DFT results

[LAK] CsBe₄P₂As in P4/mmm, #123: mean atomic volume = 18.1 A^3/atom
[MACE-MPA-0 (machine-learned potential)] MgZnCd2Se4 in Cm: mean atomic volume = 27.7 A^3/atom